DFT results

Compound & Space group & Case & Functional & Remark & M_tot per cell [Bohr magnetons] & Maximum atom-resolved spin moment [Bohr magnetons] \\
\hline
orthorhombic calcium orthogermanate & Fddd, #70 & antimony substitutional on germanium (Sb_{Ge}), 1 of 6 replaced & DFT-PBEsol & - & 0.987 & 0.137 \\
Mg2ZrO4 & C2/m & neutral Zr vacancy, 42-atom cell & optB88-vdW & - & 3.999 & 0.618 \\
orthorhombic magnesium chromite & Cmcm, #63 & neutral oxygen-site vacancy (V_{O}) (next to 4 Cr), 42 atoms/cell & r2SCAN+rVV10 & not the ground state & 36 & 2.548 \\
thallium oxychloride & - & sulfur substitutional on chlorine (S_{Cl}) in a sheet, 1 of 8 replaced & r2SCAN+rVV10 & - & 1 & 0.779 \\
monoclinic In₂TiF₆ & C2/m, #12 & oxygen substitutional on fluorine (O_{F}) (site 1 of 2), 1 of 18 replaced & vdW-DF-C09 & - & 0.999 & 0.339 \\
trigonal Sc₃In₂Al₃N₈ & P3m1, #156 & neutral indium-site vacancy (V_{In}) (site 1 of 2), 48 atoms/cell & DFT-r2SCAN & - & 2.998 & 0.749 \\
orthorhombic lanthanum indate & Pnma, #62 & rhenium substitutional on indium (Re_{In}), 25% Re-doped & AM05 & - & 2 & 1.552 \\
Ni2SiO4 & Fd-3m & Re substituting for Si, 1 in 8 & DD-r2SCANH & doubtful & 29 & 2.019 \\
hexagonal K₂ThF₆ & P6̄2m, #189 & oxygen substitutional on fluorine (O_{F}) (10-fold site), 5.56% O-doped & DFT-r2SCAN & - & 1 & 0.899 \\
trigonal Ca₉Sn₃O₂ & P3̄m1, #164 & neutral tin-site vacancy (V_{Sn}) (site 2 of 2), 28 atoms/cell & DFT-HSE06 & - & 2 & 0.061 \\
trigonal NbGaF₆ & P312, #149 & tungsten substitutional on niobium (W_{Nb}), 1 of 6 replaced & optB88-vdW & - & 1 & 0.747 \\
trigonal In₃PAs₂ & P3m1, #156 & neutral indium-site vacancy (V_{In}) (site 3 of 6), 48 atoms/cell & DFT-r2SCAN & doubtful: the moment doesn't fit the electron count, so bands are partly filled on this k-mesh & 0.556 & 0.123 \\